DFT results

We ran r2SCAN+rVV10 on Br₂LaO₂Pm (space group P4mm, #99) and found that its energy of formation is -3.3 eV per atom.

We ran r²SCAN on KO₂Rh (space group P6₃/mmc, #194) and found that its energy of formation is -1.3 eV per atom.